DFT results

formula	system	functional	remark	result
EtOH adsorbed on amorphous InGaZnO4 with 6.9 OH per nm²	non-dissociative adsorption, θ = 0.86 nm⁻²	r2SCAN+rVV10	one small patch, and a learned potential made the glass; the surface is metastable, as it has a lower form	length of the shortest adsorbate-to-surface O-Ga bond 2.19 angstrom; shortest hydrogen bond (O-H···O), adsorbate H to acceptor 1.64 angstrom; largest O-H bond length change upon adsorption 0.038 angstrom; largest C-O bond length change upon adsorption 0.012 angstrom
MeOH adsorbed on fluorinated β-Ga2O3(010), with 2.9 terminal F and 8.7 bridging F per nm²	non-dissociative adsorption, θ = 0.73 nm⁻²	r2SCAN+rVV10	the surface is metastable, as it has a lower form	length of the shortest adsorbate-to-surface O-Ga bond 1.96 angstrom; shortest donor-H-to-acceptor distance in O-H···F hydrogen bonds from the adsorbate 1.54 angstrom; largest O-H bond length change upon adsorption 0.037 angstrom; largest C-O bond length change upon adsorption 0.032 angstrom; largest C-H bond length change upon adsorption -0.011 angstrom
OH adsorbed on bare In0.5Ga0.5As(110)	coverage 0.69 per nm², intact	r2SCAN+rVV10	the alloy is an ordered stand-in	length of the shortest adsorbate-to-surface O-Ga bond 1.80 angstrom; largest O-H bond length change upon adsorption -0.008 angstrom